Calculated properties

According to vdW-DF-cx, SiHF₃ (space group Cmc2₁) has a calculated lowest direct bandgap of 8.143 eV.
At the DD-RSH-CAM level, InGa₂AlP₄ (space group I4̄) shows a calculated lowest direct bandgap of 2.399 eV.
At the DSH level, SrAl₂S₄ (space group I422) (ε_biax = -1.6% in the (110) plane) shows a calculated lowest direct bandgap of 5.830 eV.
According to HSE, Mg3Cd2O5 (space group I4/mmm) (on the lattice of Mg3Zn2O5) has a calculated lowest direct bandgap of 3.766 eV.
According to HISS, ordered Mg₀.₂₅Hg₀.₇₅O (space group P4̄3m) (remark: doubtful) has a calculated lowest direct bandgap of 0.998 eV.
At the CAM-B3LYP level, ordered Ge₀.₅Si₀.₅O₂ (space group Cmmm) shows a calculated lowest direct bandgap of 8.632 eV.
According to HSEsol, Sr2AlVO6 (space group Fm-3m) has a calculated lowest direct bandgap of 2.677 eV.
According to r²SCAN+D3(BJ), BiN₂F₅ (space group Immm) ([010], [100] shear strain component = +2.4%) has a calculated lowest direct bandgap of 3.186 eV.
At the DD-r²SCANH level, BaSiP₂O₈ (space group C2/m) (under 1.5 GPa) shows a calculated lowest direct bandgap of 9.723 eV.
According to r²SCAN, Pb₃Hf₂ZrO₉ (space group P3m1) has a calculated lowest direct bandgap of 3.548 eV.
At the evGW0@r²SCAN level, BeCdSe₂ (space group Pmn2₁) shows a calculated lowest direct bandgap of 2.829 eV.
According to HISS+SOC, Cd₄BeTe₅ (space group R3m) (-1% uniaxial strain parallel to [0001]) has a calculated lowest direct bandgap of 1.804 eV.
At the HSE level, GaAl3AsSb3 (space group P3m1) shows a calculated lowest direct bandgap of 0.218 eV.
At the DD-RSH-CAM level, CaCdOSe (space group P63mc) shows a calculated lowest direct bandgap of 2.752 eV.
At the HSE level, Sn₂Pt₂S₇Te (space group Cm) ([001], [010] shear strain component = +1.8%) shows a calculated lowest direct bandgap of 1.500 eV, a total energy per atom referenced to zero strain of 0.548 meV/atom and a τ_shear of 0.421 GPa.
According to HSE06+D3(BJ), 1T-SnSe₂ (+3% uniaxial strain parallel to [112̄0]) has a calculated lowest direct bandgap of 1.600 eV, a total energy per atom referenced to zero strain of 6.841 meV/atom and a uniaxial normal stress (compression negative) of 2.844 GPa. Experimentally, unstrained SnSe2 (CdI2 type, P-3m1) has a smallest direct gap of 1.62 eV (single crystal, 300 K, forbidden direct transitions, optical absorption edge).
According to r²SCAN+rVV10, In₂GeF₄ (space group I4/mmm) has a calculated lowest direct bandgap of 1.943 eV.
At the B3PW91 level, CaMg₂P₂ (space group P3̄m1) (-2.4% uniaxial strain parallel to [0001]) shows a calculated lowest direct bandgap of 3.563 eV, a total energy per atom referenced to zero strain of 3.847 meV/atom and a uniaxial normal stress (compression negative) of -2.281 GPa.
At the r²SCAN+rVV10 level, MgSiAsP (space group I2₁2₁2₁) shows a calculated lowest direct bandgap of 1.513 eV.
At the HSE level, CaWSe₄ (space group I4₁/a) shows a calculated lowest direct bandgap of 1.161 eV.
At the evGW@r²SCAN level, GaAlS₂Se (space group Cm) (-1.2% uniaxial strain parallel to [010]) shows a calculated lowest direct bandgap of 3.807 eV.
According to TPSSh, HfTiGe₂O₈ (space group I4̄) (under 2 GPa) has a calculated lowest direct bandgap of 3.769 eV.
According to HISS, In₅Al₂P₄As₃ (space group R3m) (ε_biax = +2.4% in the (0001) plane) has a calculated lowest direct bandgap of 1.651 eV, a total energy per atom referenced to zero strain of 13.91 meV/atom and a mean in-plane stress (negative in compression) of 3.616 GPa.
At the DFT-LDA level, LiBeP (space group P4/nmm) (-0.75% uniaxial strain parallel to [001]) shows a calculated lowest direct bandgap of 1.676 eV.